Calculated properties

harmonic transition-state theory on r2SCAN+rVV10//rev-vdW-DF2 run on SiCl4(ads) → SiCl3(ads) + Cl(ads) on Si-terminated PtSi(011), axes b < a < c, at an Pt precoverage of 10.1 nm⁻², slab area 1.58 × 10⁻¹⁴ cm² per cell (remark: the same calculation in rev-vdW-DF2 missed its lab check on clean surfaces' barriers; the surface itself rearranges; an adsorbed state may be short-lived) finished: log10 of the backward rate constant in s⁻¹ (300 °C, per site at unit coverages) = -8.1
harmonic transition-state theory on RPBE//rev-vdW-DF2 run on the reaction SiClI3* → SiI3* + Cl* on Si-terminated hexagonal MoSi2(10-11) (remark: the surface itself rearranges; an adsorbate has partly split) finished: log10 of the backward rate constant in s⁻¹ (300 °C, per site at unit coverages) = -1.2